Calculations on TiV<sub>2</sub>Co<sub>6</sub>Sn<sub>3</sub> (space group Immm) (at 4 GPa) with LDA yield a calculated band-gap energy of 0.00 eV. Calculations on MgMoN2 (space group P63/mmc) (+1% biaxial strain in the (0001) plane) with HSE12 yield a calculated direct band gap of 2.640 eV. Calculations on Ag3SbO4 (space group P-43n) (-2% uniaxial strain along [110]) with r²SCAN yield a DOS within ~0.4 eV of E<sub>F</sub> of 0.379 states/eV per atom, an elastic strain energy of 0.375 meV/atom and a stress along the uniaxial loading direction (positive for tension) of -0.458 GPa. With HSE06, we obtain for Na<sub>3</sub>LuBr<sub>6</sub> (space group R3) a density of 3.868 g cm⁻³, an average nearest-neighbour interatomic distance of 2.817 angstrom, a lattice constant a of 7.362 angstrom, a unit cell dimension c of 19.85 angstrom and an average nearest-neighbor distance at the 4-coordinate Br site of 2.948 angstrom. Calculations on NbCoGa<sub>2</sub> (space group P4/mmm) (-2% uniaxial strain along [100]) with r²SCAN yield a DOS within ~0.2 eV of E<sub>F</sub> of 0.403 states/eV per atom, a mean Fermi velocity ⟨v<sub>F</sub>⟩ of 4.905 10⁵ m/s, a spin polarization near E<sub>F</sub> of -0.54 %, a largest on-site spin moment of 0.792 μ_B, an elastic strain energy of 3.518 meV/atom and a stress along the uniaxial loading direction (positive for tension) of -4.105 GPa. With GGA-PBEsol, we obtain for SrCuIrGe<sub>2</sub> (space group I-4m2) a minimum optical phonon frequency ω<sub>min</sub> at the Γ point (imaginary modes negative) of 73.09 cm-1, a phonon-limited basal-plane resistivity at 300 K of 23.78 uOhm cm, a ρ<sub>ph</sub>(300 K) along c of 26.02 uOhm cm, an electron-phonon coupling constant λ of 0.469 and an electron mean free path λ (300 K) of 5.744 nm. Calculations on GeSi<sub>3</sub>C<sub>4</sub> (space group P-4m2) (-1.5% uniaxial strain along [001]) with TASK yield a calculated band-gap energy of 2.06 eV. Calculations on PbCl<sub>4</sub> (lead(IV) chloride) (space group I-42m) (at 4.5 GPa) with rVV10 yield a minimum optical phonon frequency ω<sub>min</sub> at the Γ point (imaginary modes negative) of 53.61 cm-1. With optB88-vdW, we obtain for Li<sub>2</sub>HfCl<sub>6</sub> (lithium hafnium chloride) (space group R-3) (-1% uniaxial strain along [11-20]) an average volume per atom of 21.9 A^3/atom. With HSE06, we obtain for Na<sub>2</sub>Al<sub>2</sub>S<sub>3</sub>Te (space group C2) a calculated band-gap energy of 4.02 eV. Calculations on cubic Hf3N4 (space group I-43d) (+3% uniaxial strain along [110]) with HSE06 yield a calculated band-gap energy of 1.93 eV. In experiments on unstrained Hf3N4 (cubic Th3P4 type, I-43d), the band gap is 1.8 eV (nearly direct; spectroscopy combined with theory, soft X-ray spectroscopy). With GGA-PBEsol, we obtain for Sc<sub>2</sub>Se<sub>3</sub> (scandium(III) selenide) (space group C2/m) a reciprocal of the direction-averaged inverse hole effective mass of 0.611 m0, an isotropic shear modulus μ (Hill approximation) of 27.48 GPa, a Hill Young's modulus E<sub>H</sub> of 70.99 GPa, a ν (Hill average) of 0.292 and an isotropic aggregate V<sub>P</sub> of 4.488 km s⁻¹.